{"formula": "slab model of the orthorhombic Pca21 ZrO₂ (001) surface (free-standing, 6 cation layers)", "case": "polar axis: c, cell area: 27 Å², HF uptake: 1 per face per cell, face labels: as-cut polarization", "xc": "r2SCAN+rVV10", "remark": "not checked against measurements; the film left that phase as it relaxed, and what it became depends on the search", "mean bond length of F bound to 2 cations (at the polarization's negative face) [Å]": 2.14, "mean Bader charge of F bound to 2 cations (at the polarization's negative face) [e]": -0.76, "mean bond length of O bound to 2 cations (at the polarization's negative face) [Å]": 1.98, "mean Bader charge of O bound to 2 cations (at the polarization's negative face) [e]": -1.22, "mean bond length of O bound to 3 cations (at the polarization's negative face) [Å]": 2.11, "mean Bader charge of O bound to 3 cations (at the polarization's negative face) [e]": -1.32}